First-principles data

Calculations on the rearrangement of surface-bound C6 from its cyclic to its open-chain isomer on the Al-terminated (100) facet of RuAl (chain-C6: a chain of bare carbon atoms, ring-C6: a ring of bare carbon atoms) with harmonic transition-state theory on rev-vdW-DF2 (remark: this method missed its lab check on barriers) yield a base-10 logarithm of the forward reaction rate constant in s⁻¹ at 200 °C of 9.4, a base-10 logarithm of the forward reaction rate constant in s⁻¹ at 300 °C of 10.1, a base-10 logarithm of the forward reaction rate constant in s⁻¹ at 400 °C of 10.6 and a log10(k_−1/s⁻¹), reverse step, T = 300 °C of -5.3.
With optB86b-vdW, we obtain for the PtSe₂ monolayer supported on a polar α-In₂Se₃-like Ga₂Se₃ monolayer (1×1-on-1×1 heterostructure, misfit strain in the polar layer, its tetrahedral side in contact, its dipole directed toward PtSe₂) (remark: not checked against measurements) an interlayer binding energy E_b of 20.93 meV Å⁻², an interlayer distance between facing atomic planes of 3.030 Å and a V(top vacuum) − V(bottom vacuum) of 0.910 V.
With r²SCAN+rVV10//rev-vdW-DF2, we obtain for the reaction Al(N(CH3)2)* + H* → Al* + HN(CH3)2* on Al-terminated θ-CuAl2(001) (remark: the same calculation in rev-vdW-DF2 missed its lab check; the saddle is only one stage's, and another may be higher; DFT didn't follow the whole path) an E_a relative to separately adsorbed reactants of 1.31 eV.
With HSE06 on r²SCAN+rVV10 geometries, we obtain for a free-standing (011) slab of polar orthorhombic (Pca21) ZrO₂ with 8 cation layers (38 Å² surface cell with 1 N on the positive face and 1 F on the negative, each in place of one O, polar along [001]) (remark: not checked against measurements) a surface energy per unit area (mean of both faces, relative to the crystal and free HF and NH3 and H2O at 0 K) of 1.6 J/m^2, an energy relative to the bulk monoclinic (P21/c) phase and free HF and NH3 and H2O at 0 K of 530.1 meV per cation, a polymorph energy of the bulk from which the slab was cut, measured from the monoclinic (P21/c) bulk of 62.7 meV per cation and a vacuum level offset ΔE_vac (positive polar face minus negative polar face) of 0.02 eV.